Simulation summary

Within DFT-PBE, BeCdZn6S8 (space group P-42m) is found to have an elastic constant C13 of 56.36 GPa, an elastic constant C33 of 98.49 GPa, an elastic constant C44 of 43.34 GPa, a Poisson's ratio (Hill average) of 0.299, a longitudinal speed of sound in a polycrystal of 5.314 km/s and a transverse speed of sound in a polycrystal of 2.844 km/s.

Within revPBE, Li2PbSi (space group P63/mmc) is found to have an energy of formation of 0.11 eV per atom.

Within DFT-PBEsol, Sn3STe2 (space group P-3m1) (ε_[0001] = -1%, uniaxial) is found to have a volume of 28.3 Å³ per atom.

Al2B3As5 (space group R3m) was studied in DFT (LDA) (remark: doubtful: it includes the strain energy of another functional's geometry), where its energy of formation equals -0.01 eV per atom.